crystal, symmetry, system, method, remark, result
trigonal Sn5Ge3Pb4, P3m1, -, PBEsol, -, DOS near EF (about ±0.4 eV) 0.252 states/eV per atom
orthorhombic MgBi2O5, Cmcm, under 9 GPa pressure, PBEsol, -, DOS near EF (about ±0.4 eV) 0.272 states/eV per atom
FeNiB2, Pmn21, -, r2SCAN, -, DOS near EF (about ±0.4 eV) 0.370 states/eV per atom
TlSbSeTe, Pmm2, -, LDA, -, DOS near EF (about ±0.4 eV) 0.505 states/eV per atom
LiFe2ZnAs2, Pmma, -, r2SCAN, -, DOS near EF (about ±0.4 eV) 0.529 states/eV per atom
rhombohedral In (indium), R-3m, -, LDA, doubtful, DOS near EF (about ±0.4 eV) 0.440 states/eV per atom
HfTi2VO8, P2, +2% uniaxial strain along [010], PBE, doubtful, DOS near EF (about ±0.4 eV) 0.259 states/eV per atom; spin polarization near the Fermi level 92.75 %
trigonal Cr3O, P-31c, -, LAK, -, DOS near EF (about ±0.4 eV) 1.020 states/eV per atom